Calculated properties

Y4Hf3 in I4/mmm by DFT-r2SCAN → density of states within about 0.2 eV of the Fermi energy 1.463 states/eV per atom, G<sub>Hill</sub> 24.47 GPa, Young's modulus (Voigt–Reuss–Hill average) 63.89 GPa, elastic stiffness coefficient c<sub>11</sub> 110.1 GPa, elastic stiffness coefficient c<sub>12</sub> 16.02 GPa, elastic stiffness coefficient c<sub>13</sub> 42.72 GPa
NaRuS<sub>3</sub> in R-3 by DFT-PBEsol → density of states within about 0.2 eV of the Fermi energy 0.318 states/eV per atom
TiSnTaSe<sub>6</sub> in P3m1 by DFT (LDA) → density of states within about 0.2 eV of the Fermi energy 0.349 states/eV per atom
C40 vanadium disilicide in P6<sub>4</sub>22 by rSCAN → density of states within about 0.2 eV of the Fermi energy 0.544 states/eV per atom
TaW<sub>3</sub> in Immm, (100) plane strained biaxially by +3%, remaining dimensions unchanged by WC → density of states within about 0.2 eV of the Fermi energy 0.414 states/eV per atom, mean Fermi speed 7.102 10⁵ m/s
Cd<sub>3</sub>SnSe<sub>3</sub>Te in Amm2 by DFT-HSE06 → density of states within about 0.2 eV of the Fermi energy 0.112 states/eV per atom
La4AsSe3 in R-3m by OFR2 (remark: doubtful: the k-mesh, or the interpolation on it, may be too coarse) → density of states within about 0.2 eV of the Fermi energy 0.494 states/eV per atom
CaYSe2 in R-3m by DFT-r2SCAN → density of states within about 0.2 eV of the Fermi energy 0.364 states/eV per atom, mean Fermi speed 6.350 10⁵ m/s, G<sub>Hill</sub> 42.38 GPa, Young's modulus (Voigt–Reuss–Hill average) 104.9 GPa, elastic stiffness coefficient c<sub>11</sub> 120.7 GPa, elastic stiffness coefficient c<sub>12</sub> 32.93 GPa